## anatase-type TiO2 with Ti-site co-doping by 1 Gd and 1 Ta per 16 formula units, space group P1, lowest-energy configuration sampled, fully relaxed at zero pressure, a ≤ b in the parent anatase frame, single domain, strain held fixed, 0 K
r2SCAN+rVV10 with PBEsol's Born charges and ε∞ results
remark: this method missed its lab check; seems to include a switch that may be irreversible; the cell is polar, so this may be a frozen ferroelectric's response
dielectric constant along b between fields of ±1 MV/cm: 81.2
induced polarisation along the b axis at 1 MV/cm, in the stiffer sense: 4.71 μC/cm²
energy-storage density W at E = 1 MV/cm (E ∥ b, stiffer polarity): 2.33 J/cm³
field-induced polarization at 1 MV/cm along b in the softer sense: 9.49 μC/cm²
energy-storage density W at E = 1 MV/cm (E ∥ b, softer polarity): 2.82 J/cm³

## (In, F) co-substituted perovskite SrHfO3 (1 In on Hf sites and 1 F on O sites per 8 formula units), most favorable arrangement found, cell and ions relaxed, space group P1, pseudo-cubic axes with a ≤ b ≤ c, monodomain fixed-strain response at 0 K
GGA-PBEsol results
remark: not checked against measurements
large-signal ε_r (E ∥ c, ±1 MV/cm): 29.3
induced dipole moment per unit volume along c in a 1 MV/cm field: 2.51 μC/cm²
ESD at 1 MV/cm along c: 1.25 J/cm³

## perovskite SrZrO3 with 1 substitutional Al_Zr and 1 interstitial H in 8 formula units, most favorable arrangement found, cell and ions relaxed, space group P1, pseudo-cubic axes with a ≤ b ≤ c, monodomain fixed-strain response at 0 K
r2SCAN+rVV10 with PBEsol's Born charges and ε∞ results
remark: not checked against measurements; the cell is polar, so this may be a frozen ferroelectric's response
large-signal ε_r (E ∥ c, ±1 MV/cm): 37.3
field-induced polarisation along c at 1 MV/cm, stiffer sense: 3.21 μC/cm²
stored energy density U for a 1 MV/cm field in the less polarizable sense of the c axis: 1.59 J/cm³
field-induced polarization at 1 MV/cm along c (softer field polarity): 3.23 μC/cm²
volumetric energy density stored on charging to 1 MV/cm along c with the softer bias polarity: 1.61 J/cm³

## perovskite CaTiO3 with 3 Nd for Ca and 3 Al for Ti in 8 formula units, one quasi-random cell, stress-free, space group P1, pseudocubic axes a ≤ b ≤ c, single domain at 0 K and fixed strain
GGA-PBEsol results
remark: the same calculation in r2SCAN+rVV10 missed its lab check; the perovskite cell's tilts and polarity may come from its cation order; the cell is polar, so this may be a frozen ferroelectric's response; r2SCAN+rVV10 overestimates undoped CaTiO3's permittivity
effective dielectric constant along the a axis over a ±1 MV/cm field range: 65.5
polarization change ΔP along a under 1 MV/cm applied in the dielectrically stiffer sense: 5.66 μC/cm²
ESD at 1 MV/cm along a (stiffer bias polarity): 2.72 J/cm³
a-axis polarisation induced by a field of 1 MV/cm in the more polarisable sense: 5.75 μC/cm²
energy storage density at 1 MV/cm along the a axis, in the softer sense: 2.73 J/cm³

## rutile TiO2 with 1 Zn for Ti and 1 interstitial Zn in 16 formula units, lowest arrangement found, stress-free, space group Cm, the ideal rutile cell's axes a ≤ b, single domain at 0 K and fixed strain
GGA-PBEsol results
remark: the same calculation in r2SCAN+rVV10 missed its lab check; the rutile cell can't hold a distortion that may lower it; undoped rutile TiO2 comes out much too soft
large-signal ε_r (E ∥ c, ±1 MV/cm): 171
induced dipole moment per unit volume along c in a 1 MV/cm field: 15.04 μC/cm²
ESD at 1 MV/cm along c: 7.20 J/cm³

## PbTiO3 (perovskite, 8 f.u. cell, 1 Zr in place of Ti), stress-free P4mm reference state, axes a_pc ≤ b_pc ≤ c_pc, monodomain at 0 K, fixed-strain boundary conditions
r2SCAN+rVV10 with PBEsol's Born charges and ε∞ results
remark: this method missed its lab check; functionals give different forms of the perovskite cell; the cell is polar, so this may be a frozen ferroelectric's response
dielectric constant along b between fields of ±1 MV/cm: 120
field-induced polarization along b at 1 MV/cm: 10.54 μC/cm²
stored energy density ∫E dP from 0 to 1 MV/cm along b: 5.21 J/cm³

## rutile TiO2 with 1 Dy for Ti and 1 F for O in 16 formula units, lowest arrangement found, stress-free, space group Cm, the ideal rutile cell's axes a ≤ b, single domain at 0 K and fixed strain
GGA-PBEsol results
remark: the same calculation in r2SCAN+rVV10 missed its lab check; the rutile cell can't hold a distortion that may lower it; the cell is polar, so this may be a frozen ferroelectric's response; undoped rutile TiO2 comes out much too soft
large-signal ε_r (E ∥ c, ±1 MV/cm): 258
induced dipole moment per unit volume along c in a 1 MV/cm field: 22.78 μC/cm²
ESD at 1 MV/cm along c: 10.78 J/cm³

## rutile-type TiO2 with 1 C substituted for Ti per 16 formula units, stress-free, space group Cm, the ideal rutile cell's axes a ≤ b, single domain at 0 K and fixed strain
GGA-PBEsol results
remark: the same calculation in r2SCAN+rVV10 missed its lab check; the cell is polar, so this may be a frozen ferroelectric's response; undoped rutile TiO2 comes out much too soft
large-signal ε_r (E ∥ c, ±1 MV/cm): 198
induced dipole moment per unit volume along c in a 1 MV/cm field: 17.42 μC/cm²
ESD at 1 MV/cm along c: 6.52 J/cm³

## (Na, Nb) co-substituted perovskite BaTiO3 (1 Na on Ba sites and 1 Nb on Ti sites per 8 formula units), one quasi-random atomic arrangement, lattice vectors frozen at their stress-free values, symmetry R3m, pseudo-cubic axes a, b, c from shortest to longest, one domain at 0 K
LDA results
remark: the same calculation in r2SCAN+rVV10 missed its lab check; seems to include a switch that may be irreversible; the cell is polar, so this may be a frozen ferroelectric's response
large-signal ε_r (E ∥ c, ±1 MV/cm): 250
field-induced polarisation along c at 1 MV/cm, stiffer sense: 5.72 μC/cm²
stored energy density U for a 1 MV/cm field in the less polarizable sense of the c axis: 2.68 J/cm³
field-induced polarization at 1 MV/cm along c (softer field polarity): 38.31 μC/cm²
volumetric energy density stored on charging to 1 MV/cm along c with the softer bias polarity: 7.25 J/cm³

## anatase-type TiO2 containing 1 interstitial H and 1 Ti-site Lu for every 16 formula units, lowest-energy arrangement found, stress-free, space group Pm, axes of the ideal anatase cell with a ≤ b, single domain at 0 K, clamped strain
r2SCAN+rVV10 with PBEsol's Born charges and ε∞ results
remark: this method missed its lab check; seems to include a switch that may be irreversible
effective dielectric constant along the a axis over a ±1 MV/cm field range: 74.0
polarization change ΔP along a under 1 MV/cm applied in the dielectrically stiffer sense: 4.98 μC/cm²
ESD at 1 MV/cm along a (stiffer bias polarity): 2.43 J/cm³
a-axis polarisation induced by a field of 1 MV/cm in the more polarisable sense: 7.95 μC/cm²
energy storage density at 1 MV/cm along the a axis, in the softer sense: 3.31 J/cm³